First-principles data

[DFT-r2SCAN] ScTcC₂ [R3m], (022̄1) slab: surface energy = 2.67 J/m2
[DFT-r2SCAN] double perovskite Ba₂InNbO₆, (210) slab: surface energy = 1.30 J/m2
[RPBE] In3GaBi4 [P-43m], (110) surface: surface energy = 0.20 J/m2
[DFT-r2SCAN] Ba₄Nb₂O₉ [P2/c], (010) slab: surface energy = 0.55 J/m2
[DFT-r2SCAN] tetragonal Sr₂MgTeO₆, (114) slab: surface energy = 1.46 J/m2
[r2SCAN+rVV10] Pt₂MoP₇F₂₄ [R3m], (112̄3) slab: surface energy = 0.14 J/m2
[DFT-r2SCAN] Cs₂RbYH₆ [Fm3̄m], (210) slab: surface energy = 0.28 J/m2
[r2SCAN+rVV10] KLi2SbTe4 [I-42m], (114) surface: surface energy = 0.36 J/m2
[DFT-r2SCAN] Hf₂Os₄SnSi [P4/mmm], (112) slab: surface energy = 2.23 J/m2
[DFT-r2SCAN] Mn₂Rh₃Sb [P3̄m1], (101̄3) slab: surface energy = 1.58 J/m2
[DFT-r2SCAN] KMg2V4Si8O24 [P2/m], (001) surface: surface energy = 0.10 J/m2
[DFT-r2SCAN] TlScTeO₆ [P321], (0001) slab (remark: may be polar): surface energy = 1.39 J/m2
[DFT-r2SCAN] Ca₂PaN₃ [Cmcm], (221) slab (remark: perhaps lowered by a distortion): surface energy = 0.79 J/m2
[DFT-r2SCAN] Tm₃CuGeS₇ [P6₃], (101̄0) slab (remark: perhaps lowered by a distortion): surface energy = 0.68 J/m2
[r2SCAN+rVV10] InGaAs2 [Pmn21], (100) surface: surface energy = 0.73 J/m2
[r2SCAN+rVV10] Na₂GaAlTe₄ [I4̄2m], (110) slab: surface energy = 0.27 J/m2